| Crystal | Space group | Method | Remark | Result |
|---|---|---|---|---|
| Ag$_3$FSe | P2$_1$/c, #14 | r2SCAN meta-GGA | - | ΔE$_f$ -0.58 eV atom⁻¹ |
| ScFeCo2C | P4/mmm | r2SCAN meta-GGA | metallic, and in good metals electrons carry most of the heat | B/G 1.81; compressional wave velocity 6.52 km s⁻¹; sound velocity v$_T$ (shear mode) 3.68 km s⁻¹; v$_m$ 4.09 km s⁻¹; Debye temperature 543 K; lower limit of lattice thermal conductivity 1.5 W/m·K |
| Ca3V2Si4O14 | C2/c | HSE06 hybrid DFT | - | computed energy band gap 3.15 eV |
| C$_{14}$H$_{13}$IN$_2$O$_5$ | Cc, #9 | r²SCAN with spin–orbit coupling | - | band gap E$_g$ including spin-orbit coupling (r2SCAN) 3.14 eV |